Computed values

optB86b-vdW predicts that Sb substituting for V (site 1 of 3) in V5S8 in C2/m (1 in 10) has a density of states within about 0.4 eV of the Fermi level of 0.621 states/eV per atom, a spin polarisation near the Fermi level of 13.68 %, a net spin moment of the cell of 2.122 μB and a largest spin moment on one atom of 1.621 μB.

vdW-DF predicts that Ca2SrFeO6 in I4/m (remark: doubtful: the run may have ended in a false, metastable or unconverged electronic or spin state) has a density of states within about 0.4 eV of the Fermi level of 0.448 states/eV per atom, a spin polarisation near the Fermi level of 10.27 % and a largest spin moment on one atom of 2.409 μB.

vdW-DF-cx gives the Ga$_\text{Ge}$ defect (8-fold site) in PdNiGe$_2$ (palladium nickel germanide) in P2$_1$/m, No. 11 (doped with 25% gallium) a density of states within about 0.4 eV of the Fermi level of 0.302 states/eV per atom.

vdW-DF-C09 predicts that Tl$_2$TaCl$_6$ (thallium tantalum chloride) in P$\bar{3}$m1, No. 164 has a density of states within about 0.4 eV of the Fermi level of 0.694 states/eV per atom.

rev-vdW-DF2 gives the As$_\text{Ge}$ defect (site 1 of 3) in C$_5$Ge$_3$Si$_8$ in Cm, No. 8 (sublattice concentration 1/6) a density of states within about 0.4 eV of the Fermi level of 0.140 states/eV per atom.

r2SCAN gives In substituting for Ge in Mn3SnGe2 in P6/mmm (1 in 12) a density of states within about 0.4 eV of the Fermi level of 0.465 states/eV per atom, a spin polarisation near the Fermi level of -22.24 %, a net spin moment of the cell of 41.14 μB and a largest spin moment on one atom of 2.625 μB.

optB88-vdW predicts that S substituting for Te (site 2 of 2) in ScTe in P63/mmc (6.25% S) (remark: doubtful: the average over energy may be far from the value at the Fermi level itself, and can even change the other way) has a density of states within about 0.4 eV of the Fermi level of 0.731 states/eV per atom.

WC gives Ta$_3$NbRu$_{12}$ intermetallic in Im$\bar{3}$m, No. 229 a density of states within about 0.4 eV of the Fermi level of 1.118 states/eV per atom.

PBEsol predicts that the Al$_\text{Zn}$ defect (6-fold site) in SrZn$_5$ intermetallic in P6/mmm, No. 191 (sublattice concentration 1/30) has a density of states within about 0.4 eV of the Fermi level of 0.363 states/eV per atom.

r2SCAN gives the Ge$_\text{Sn}$[0] defect (site 1 of 4) in Ge$_{11}$SiSn$_4$ in P3m1, No. 156 (48 atoms/cell) a density of states within about 0.4 eV of the Fermi level of 0.129 states/eV per atom.

PBEsol predicts that Se substituting for As (site 1 of 2) in In8N3As5 in I-4m2 (1 in 10) has a density of states within about 0.4 eV of the Fermi level of 0.146 states/eV per atom.

r2SCAN gives the C$_\text{i}$[0] defect in Ti$_2$PtCu intermetallic in P4/mmm, No. 123 (32 atoms/cell) a density of states within about 0.4 eV of the Fermi level of 0.991 states/eV per atom.